Calculated properties

| Compound | Symmetry | Case | Method | Formation energy [eV] |
|---|---|---|---|---|
| Ga2Al2P3As | Pm | neutral Al-on-Ga antisite (site 4 of 4), 32-atom cell, from the pure elements | PBEsol | -0.27 |